Simulation summary

HSE12s predicts that Hf10PbSi [C2/m] (on the lattice of Ti10PbSi) has a calculated E_gap of 0.00 eV.
r2SCAN+rVV10 gives MgScCuTe3 [P21/m, #11] a calculated E_gap of 0.52 eV.
DFT-PBEsol predicts that Mg2Zn2S3Te [Amm2, #38] (P = 1 GPa) has a calculated E_gap of 0.97 eV.
N12 predicts that ZnTlF3 [Pm-3m] has a calculated E_gap of 4.14 eV.
DFT-HSE06 predicts that SrBaZnN2 [I4mm, #107] has a calculated E_gap of 1.58 eV.
DFT-HSE06 predicts that chalcopyrite CdSnAs2 [I-42d, #122] has a calculated E_gap of 0.26 eV. When it is measured, the band gap is 0.26 eV (chalcopyrite, 0 K).
DFT-HSE06 gives Mg2PtSi2 [P4/mbm, #127] a calculated E_gap of 0.00 eV.
HSEsol+SOC predicts that CsKAuAs [Ama2, #40] has a calculated E_gap of 1.56 eV.
MS2 gives Cs2PdS2 [Immm] a calculated E_gap of 1.54 eV.
PBEsol+DMFT predicts that FeBe3 [P4/mmm, #123] (remark: not the ground state) has a calculated E_gap of 0.00 eV.
DFT (LDA) predicts that Na2SnGeCl6 [R3, #146] (uniaxial strain ∥ [1-100]: -1%) has a calculated E_gap of 2.58 eV.
DFT-r2SCAN gives CsTlO2 [R-3m, #166] a calculated E_gap of 1.40 eV.
HSEsol gives MgAgCl3 [P-31m, #162] (-1.2% equibiaxial strain in (11-20)) a calculated E_gap of 4.47 eV.
MS-PBEl predicts that CaF2-type FeSi2 (biaxially strained by +3.6% in the (001) plane, cell otherwise fixed) has a calculated E_gap of 0.00 eV. In experiments on unstrained FeSi2 (Cmce), the band gap is 0.88 eV (thermal gap extrapolated to 0 K, intrinsic range, resistivity vs temperature).
DFT-HSE06 predicts that BaAgAuF6 [C2] (+2.25% shear strain between [001] and [010]) (remark: doubtful: the k-points may have missed a band edge, or a crossing of bands) has a calculated E_gap of 2.66 eV.
DFT-HSE06 predicts that Ag3NbS2Te2 [Cmm2, #35] has a calculated E_gap of 1.80 eV.